Calculated properties

crystal & symmetry & system & method & remark & result \\
\hline
GaV₈C₄ & P-1, triclinic & Vac_C⁰ (site 2 of 2), 26-atom supercell & r2SCAN meta-GGA & - & density of states within about 0.4 eV of the Fermi energy 0.736 states/eV per atom \\
Zr2Sn3S5Se5 & P1 & Cl substituting for S (site 1 of 5), 1 in 10 & rVV10 & - & energy of substitution -1.19 eV \\
Ga₂In₂P₃As & Cm, monoclinic & (010) slab, 10.1 Å slab & SCAN+rVV10 & - & computed Eg 1.60 eV \\
LaAu2ZnAl2 & C2/m & Ga substituting for Au, 1 in 8 & MACE-MPA-0 (machine-learned potential) & - & energy of substitution 0.63 eV \\
Sn3Ge13 & Cm & - & r2SCAN meta-GGA & - & cell length a 14.34 Å; cell parameter along the b axis 8.283 Å; c lattice constant 7.166 Å \\
Cu₂ThBa₂Se₅ & C2/m, monoclinic & (010) slab, 6.3 Å slab & r2SCAN+D3(BJ)-ATM & - & ionisation energy 3.72 eV \\
Mo₂W₂Ta & R-3m, rhombohedral & (10-11) slab, 11.2 Å slab & DFT-LDA & - & work function φ 3.51 eV \\
Pt₃SnS₄Se₄ & Cm, monoclinic & V_Pt⁰ (next to 3 S and 3 Se), 36-atom supercell, referenced to the pure elements & PET-MAD-S 1.6+D3(BJ) (machine-learned potential) & doubtful: the cell, or its vacuum, may be too small for this result & formation energy 3.50 eV \\
HfAsP & P4/nmm, tetragonal & - & DFT (PBEsol) & without LO-TO splitting & maximum zone-center phonon frequency (no LO-TO splitting) 335 cm-1 \\
Fe₂Sr₂BaO₆ & I4/mmm, tetragonal & (101) slab, 3.8 Å slab & HSE06 hybrid DFT & not the ground state; doubtful: this k-mesh is coarse for a metal & ionisation energy 5.38 eV \\
nickel tungsten oxide & P2/c, monoclinic & Al_Ni, 1 out of 4 & AK13 & not the ground state & total spin moment ms of the cell 5 Bohr magnetons; largest single-site spin moment (m_max) 1.545 Bohr magnetons \\
Al₂Ni & Fm-3m, cubic & - & vdW-DF-cx & - & density of states within about 0.4 eV of the Fermi energy 0.447 states/eV per atom \\
infinite-layer NiLaO₂ & - & Cl_O, 1 out of 16 & r2SCAN meta-GGA & - & cell length a 3.997 Å; c lattice constant 3.398 Å; ⟨d⟩ from the doped site to its 2 NNs 2.117 Å; ΔV/V (per-atom volumes) 3.294 % \\
fluorite-type cobalt disilicide & - & Pt_Si, 1 out of 16 & BEEF-vdW & - & energy of substitution 0.89 eV \\
PtNi & P3m1, trigonal & (11-20) slab, 4.0 Å slab & r2SCAN meta-GGA & - & work function φ 4.66 eV \\
Ag₃Ca₂BaO₆ & C2/m, monoclinic & - & DFT-LDA & - & density of states within about 0.4 eV of the Fermi energy 0.178 states/eV per atom \\
BiPdTi₆ & Pm-3, cubic & V_Bi⁰, 32-atom supercell, referenced to the pure elements & HSE06 hybrid DFT & doubtful: it includes the strain energy of another functional's geometry & formation energy 3.84 eV \\
Mg₂BaAs₂O₈ & R-3, rhombohedral & Xeᵢ⁰, 52-atom supercell, referenced to the pure elements & r2SCAN meta-GGA & - & formation energy 6.14 eV \\
Zr2CoPtCu2Al2 & P-4m2 & - & DFT (PBEsol) & - & volume 14.9 A^3/atom \\
InPd₂La₃Mg₃ & P-62m, hexagonal & (10-10) slab, 13.0 Å slab & HSE06 hybrid DFT & doubtful: it includes the strain energy of another functional's geometry & surface formation energy 0.99 J m-2 \\
PbCoRuO₆ & P312, trigonal & Heᵢ⁰, 27-atom supercell, referenced to the pure elements & r2SCAN-L & doubtful: it includes the strain energy of another functional's geometry & formation energy 0.85 eV \\
WTaN & P4/nmm, tetragonal & Zr_Ta, 1 out of 8 & WC & - & density of states within about 0.4 eV of the Fermi energy 0.269 states/eV per atom \\
GaPt₂Si & P2₁/m, monoclinic & Gaᵢ⁰, 32-atom supercell, referenced to the pure elements & AM05 & doubtful: it includes the strain energy of another functional's geometry & formation energy 2.07 eV \\
HgSnS₂ & R-3m, rhombohedral & - & rMS-RPBEl & doubtful: it includes the strain energy of another functional's geometry & E_form -0.21 eV atom⁻¹ \\